Simulation summary

compound & case & theory & remark & Ce contribution to the conduction band minimum [%] & conduction band edge spin splitting (minority minus majority) [eV] \\
\hline
Zn$_2$SnO$_4$ (P$_{4122}$) doped with Ce on 3.12% of the Zn sites (7.7×10²⁰ cm⁻³) & periodic supercell, dopant charge state q = 0, site next to 4 O, undoped r2SCAN cell parameters, SOC not included & r2SCAN meta-GGA & not checked against measurements; the relaxation didn't fully converge & 0.6 & 0.004 \\